First-principles data

BeP2 [P21/c]
functional: r²SCAN
C11: 164 GPa
C12: 55.3 GPa
C13: 39.8 GPa
C22: 181 GPa
C23: 24.7 GPa
C33: 197 GPa

Ni5GeS2 [I4/mmm]
functional: r2SCAN+rVV10
C11: 192 GPa
C12: 51.5 GPa
C13: 31.2 GPa
C33: 69.7 GPa
C44: 26.9 GPa
C66: 88.2 GPa

C10H8CdN6S2 [Cmce]
functional: r2SCAN+rVV10
C44: 3.5 GPa
C55: 11.2 GPa
C66: 7.7 GPa

Rh3Ca2P2 [C2/m]
functional: r²SCAN
C44: 47.8 GPa
C55: 29.0 GPa
C66: 42.2 GPa
C15: -5.9 GPa
C25: -3.8 GPa
C35: 9.4 GPa

PdLaGe [I41md]
functional: r²SCAN
C11: 136 GPa
C12: 60.6 GPa
C13: 76.9 GPa
C33: 156 GPa
C44: 23.9 GPa
C66: 25.7 GPa

C13H11NO4 [P-1]
functional: r2SCAN+rVV10
C24: 2.8 GPa
C25: -2.3 GPa
C26: -2.4 GPa
C34: -2.0 GPa
C35: 6.6 GPa
C36: -2.2 GPa

CaNi2P2 [I4/mmm]
functional: r²SCAN
C11: 249 GPa
C12: 52.3 GPa
C13: 76.0 GPa
C33: 222 GPa
C44: 96.3 GPa
C66: 54.4 GPa

Y2NiSi3 [Fmmm]
functional: r²SCAN
C44: 71.6 GPa
C55: 89.4 GPa
C66: 71.6 GPa

CuAg2GeSe4 [I-4]
functional: r²SCAN
C11: 72.1 GPa
C12: 58.4 GPa
C13: 53.0 GPa
C33: 65.5 GPa
C44: 18.3 GPa
C66: 23.7 GPa

MoF4 [P1]
functional: r2SCAN+U+rVV10
C44: 1.0 GPa
C55: 10.1 GPa
C66: 79.8 GPa
C14: 2.8 GPa
C15: -0.3 GPa
C16: -0.6 GPa

SnAs3 [R-3m]
functional: r²SCAN
C11: 106 GPa
C12: 29.8 GPa
C13: 27.3 GPa
C33: 45.3 GPa
C44: 21.4 GPa
C14: 10.7 GPa

CrHPO3·2H2O [P212121]
functional: r2SCAN+U
C44: 17.1 GPa
C55: 23.3 GPa
C66: 26.7 GPa

ScOF [P21/c]
functional: r²SCAN
C11: 187 GPa
C12: 103 GPa
C13: 29.1 GPa
C22: 184 GPa
C23: 102 GPa
C33: 119 GPa

Hf6ZnIn [P4/mmm]
functional: r²SCAN
C11: 173 GPa
C12: 77.9 GPa
C13: 79.0 GPa
C33: 170 GPa
C44: 71.6 GPa
C66: 76.2 GPa

PdLaGe3 [I4mm]
functional: r²SCAN
C11: 145 GPa
C12: 74.8 GPa
C13: 71.2 GPa
C33: 145 GPa
C44: 45.0 GPa
C66: 38.7 GPa

Mn2ZnC [P63/mmc]
functional: r²SCAN
C11: 286 GPa
C12: 73.4 GPa
C13: 70.6 GPa
C33: 266 GPa
C44: 89.3 GPa